Simulation summary

## chromium at the Σ5 (210)[001] symmetric tilt grain boundary in bcc molybdenum, one segregated atom for every 0.89 nm² of boundary
r2SCAN meta-GGA results
remark: this method missed its lab check
ΔE_seg for the most stable segregation site, bulk Mo substitutional reference (negative = attractive): -0.48 eV